At the r2SCAN+rVV10 level, tetragonal Cs3Ag2I7 (No. 139) shows an Im ε_inter at ħω = 3 eV of 0.67 and an Im ε_inter at ħω = 5 eV of 1.5.

At the r2SCAN meta-GGA level, tetragonal ScRu2Sn (No. 123) shows an Im ε_inter at ħω = 0.5 eV of 30, an Im ε_inter at ħω = 0.75 eV of 8.1, an Im ε_inter at ħω = 1 eV of 4.7, an Im ε_inter at ħω = 1.25 eV of 7.9, an Im ε_inter at ħω = 1.5 eV of 13 and an Im ε_inter at ħω = 2 eV of 14.

According to r2SCAN meta-GGA, tetragonal CaTiNi2 (No. 123) has an Im ε_inter at ħω = 0.5 eV of 40, an Im ε_inter at ħω = 0.75 eV of 66, an Im ε_inter at ħω = 1 eV of 36, an Im ε_inter at ħω = 1.25 eV of 20, an Im ε_inter at ħω = 1.5 eV of 15 and an Im ε_inter at ħω = 2 eV of 20.

According to r2SCAN meta-GGA, Y2ScRh4Ge3 (P-4m2) has an Im ε_inter at ħω = 0.5 eV of 53, an Im ε_inter at ħω = 0.75 eV of 42, an Im ε_inter at ħω = 1 eV of 32, an Im ε_inter at ħω = 1.25 eV of 21, an Im ε_inter at ħω = 1.5 eV of 18 and an Im ε_inter at ħω = 2 eV of 17.